Computed values

formula  case  method  result
otherwise clean (10-10)-oriented InN surface  reaction OH* → O* + H* (decomposition of an adsorbed fragment; the group's H moves to a surface N atom that is three or more bonds from its site, and its O atom bonds to a surface In atom that is two bonds from its site) at two bonded surface atoms (In-OH and N-H), 1.61 nm² simulation cell  r2SCAN+rVV10  Bader charge of the reacting In atom at the transition state 1.44 e; Bader charge of the reacting N atom at the transition state -1.48 e; Bader charge of the reacting O atom at the transition state -1.19 e; Bader charge of the reacting H atom at the transition state 0.53 e
otherwise clean (110)-oriented GaP surface  reaction In(CH3)2* → InCH3* + CH3* (decomposition of an adsorbed fragment; the group's CH3 moves to a surface Ga atom that is three or more bonds from its site, and its In atom bonds to a surface Ga atom that is three or more bonds from its site) at two bonded surface atoms (Ga-CH3 and P-In(CH3)2), 1.25 nm² simulation cell  r2SCAN+rVV10  Bader charge of the reacting In atom at the transition state 1.10 e; Bader charge of the reacting C atom at the transition state -0.44 e